Simulation summary

According to PBEsol, LiCdInSe3 in P1 has a shear modulus (Hill average) of 13.54 GPa, a Young's modulus (Hill average) of 36.23 GPa, a Poisson's ratio (Hill average) of 0.337, a longitudinal speed of sound in a polycrystal of 3.349 km/s, a transverse speed of sound in a polycrystal of 1.659 km/s and an elastic Debye temperature of 185.9 K.

At the r2SCAN level, the (1 0 0) Au5Ag4 surface in #139 (4.3-Å-thick slab) (remark: doubtful) shows a density of states within about 0.2 eV of the Fermi level of 0.223 states/eV per atom.

At the PBEsol level, Zn3SSe2 in Cc shows a formation energy of -0.72 eV per atom.

At the r2SCAN level, a neutral O vacancy (2-fold site) in FeBiO4 in I41md (36-atom cell) (remark: doubtful: the cells may be in different spin or electronic states, so their differences needn't come from the stated change) shows a density of states within about 0.4 eV of the Fermi level of 0.167 states/eV per atom, a spin polarisation near the Fermi level of 6.57 %, a net spin moment of the cell of 21.11 μB and a largest spin moment on one atom of 3.682 μB.

According to SCAN+rVV10, Ge substituting for Al (6-fold site) in sillimanite (Al2SiO5) in Pnma (1 in 8) (remark: doubtful) has a net spin moment of the cell of 1 μB and a largest spin moment on one atom of 0.411 μB.

According to PBEsol, a (010) film of Ba3In2Bi4 (about 7 Å thick (on the ordered crystal's own axes)) has a lattice constant a of 8.160 Å, a lattice constant b of 16.89 Å, a mean distance to the nearest neighbour of 3.121 Å and a height between the outermost atoms of 5.410 Å.

According to HSE06, the (1 1 0) Nb2Au3 surface in #139 (6.1-Å-thick slab) (remark: doubtful: it includes the strain energy of another functional's geometry) has a surface energy of 1.74 J/m².

At the SOGGA11 level, Co2NiPd11Sb2 in #139 shows a net magnetic moment of 0.43 μB per atom.

According to r2SCAN, ZrWTa2C4 in P-1 has a density of 12.57 g/cm³, a mean distance to the nearest neighbour of 2.209 Å and a mean distance from W to its 6 nearest neighbours of 2.234 Å.

According to r2SCAN, Cu substituting for Ru in Ta2RuSi2 in #12 (site fraction 1/6) has a lattice constant a of 8.669 Å, a lattice constant b of 8.663 Å, a lattice constant c of 3.946 Å, a mean distance from the doped site to its 4 nearest neighbours of 2.423 Å and a change in volume per atom of -0.805 %.

According to r2SCAN, Ag2GaS3 in #9 has a formation energy of -0.40 eV per atom.

At the PET-OMat-S (machine-learned potential) level, Ni5PdC2 in C2 shows a volume of 10.4 Å³ per atom.